First-principles data

compound  space group  system  method  remark  result
ordered Cd0.875Zn0.125Se  P3m1  +3.6% shear strain between [11-20] and [0001]  PET-OMat-S (machine-learned potential)  -  total energy per atom referenced to zero strain 1.684 meV per atom; shear component of the stress tensor 0.516 GPa
GeSi2O6  C222  -1% biaxial strain in the (100) plane  PET-OMat-S (machine-learned potential)  -  total energy per atom referenced to zero strain 1.507 meV per atom; average in-plane stress (tensile positive) -1.617 GPa
Ta3Al5  Pmmm  +2.4% biaxial strain in the (010) plane  MACE-MPA-0 (machine-learned potential)  -  mean atomic volume 17 Å3/atom
anatase TiO2  -  +4.5% shear strain between [100] and [001]  PET-OMat-S (machine-learned potential)  -  lowest zone-centre optic mode frequency (negative when imaginary) 101.0 cm⁻¹
ordered ZnS0.75Te0.25  Cm  -  mBJ  doubtful  hole effective mass mh* harmonically averaged over directions 0.470 m₀
Cu2TlSe2  I4/mmm  +1.2% biaxial strain in the (100) plane  PBE  -  mean atomic volume 22 Å3/atom
MgTiH3  Cmcm  -  PW91  doubtful: it includes the strain energy of another functional's geometry  formation energy from the elements -0.3 eV per atom
Al3PAs2  P3m1  +1.5% biaxial strain in the (11-20) plane, other dimensions held  PBE  -  mean nearest-neighbour distance 2.452 angstrom; shortest P–X distance (X in the first shell) 2.414 angstrom; distance from phosphorus to the furthest atom in its first coordination sphere 2.458 angstrom